HSE06 on r²SCAN geometries predicts that a Zn atom (bonded to 4 O; 3.06 Å from the defect) at interstitial H (charge -1; as H on metal; nearest metals Zn at 1.7 Å, In at 2.0 Å, In at 2.8 Å, Zn at 3.1 Å and Ga at 3.4 Å) in non-crystalline In–Ga–Zn oxide with [In]:[Ga]:[Zn] = 1:1:2 (remark: such values missed their lab check; a learned potential made the glass; usually not the lowest form at this charge) has a ⁶⁷Zn quadrupolar coupling constant C_Q of 31.8 MHz. HSE06 on r²SCAN geometries predicts that a Zn atom (bonded to 3 O; to 5 O without the defect; 2.33 Å from the defect) at an O vacancy holding two H (charge +2; as one H on metal and a hydroxyl; the missing O was bonded to 1 Ga and 3 Zn; nearest metals Zn at 1.9 Å, Zn at 2.0 Å, Zn at 2.3 Å, Ga at 3.1 Å and Zn at 3.4 Å) in amorphous In-Ga-Zn oxide (In:Ga:Zn = 2:1:3) (remark: such values missed their lab check; a learned potential made the glass) has a ⁶⁷Zn quadrupolar coupling constant C_Q of 40.5 MHz. LAK on r²SCAN geometries gives a Zn atom (bonded to 4 O; 3.11 Å from the defect) at an O vacancy holding one H (charge +1; as H on metal; the missing O was bonded to 2 In and 2 Zn; nearest metals In at 1.9 Å, Zn at 2.0 Å, Zn at 2.2 Å, In at 3.0 Å and Ga at 3.0 Å) in non-crystalline In–Ga–Zn oxide with [In]:[Ga]:[Zn] = 1:1:4 (remark: such values missed their lab check; a learned potential made the glass) a ⁶⁷Zn quadrupolar coupling constant C_Q of 16.4 MHz. r²SCAN gives a Zn atom (bonded to 4 O; 3.65 Å from the defect) (the lower in coupling of 2 such) at interstitial H (charge +1; as a hydroxyl; nearest metals Ga at 2.4 Å, Zn at 2.4 Å, Ga at 3.0 Å, Zn at 3.1 Å and Zn at 3.5 Å) in amorphous Ga-Zn oxide (Ga:Zn = 1:1) (remark: such values missed their lab check; a learned potential made the glass) a ⁶⁷Zn quadrupolar coupling constant C_Q of -31.2 MHz and a ηQ of 0.77. r²SCAN with semicore states predicts that a Zn atom (bonded to 4 O at 1.91 to 1.98 Å) in non-crystalline In–Ga–Zn oxide with [In]:[Ga]:[Zn] = 5:1:6 (defect-free, melt-quenched sample 6) (remark: such values missed their lab check; a learned potential made the glass) has a ⁶⁷Zn quadrupolar coupling constant C_Q of -8.6 MHz. HSE06 on r²SCAN geometries predicts that a Zn atom (bonded to 4 O; 3.73 Å from the defect) at an O vacancy holding one H (charge -1; as H on metal; the missing O was bonded to 1 Ga and 3 Zn; nearest metals Zn at 1.5 Å, Ga at 1.7 Å, Zn at 2.0 Å, Zn at 2.3 Å and Ga at 3.4 Å) in amorphous In-Ga-Zn oxide (In:Ga:Zn = 1:3:6) (remark: such values missed their lab check; a learned potential made the glass; metals trap two of the electrons, and in HSE06 such forms are almost never as stable as charge +1) has a ⁶⁷Zn quadrupolar coupling constant C_Q of 26.3 MHz. LAK on r²SCAN geometries gives a Zn atom (bonded to 4 O; 3.42 Å from the defect) at an O vacancy (charge +2; the missing O was bonded to 4 Zn; nearest metals Zn at 1.9 Å, Zn at 2.0 Å, Zn at 2.1 Å, Zn at 2.9 Å and Zn at 3.3 Å) in non-crystalline In-Zn oxide of metal composition In:Zn = 1:5 (remark: such values missed their lab check; a learned potential made the glass) a ⁶⁷Zn quadrupolar coupling constant C_Q of 12.5 MHz. LAK on r²SCAN geometries predicts that a Zn atom (bonded to 4 O at 1.89 to 2.15 Å) in non-crystalline In–Ga–Zn oxide with [In]:[Ga]:[Zn] = 1:4:1 (defect-free, melt-quenched sample 5) (remark: such values missed their lab check; a learned potential made the glass) has a ⁶⁷Zn quadrupolar coupling constant C_Q of -30.0 MHz.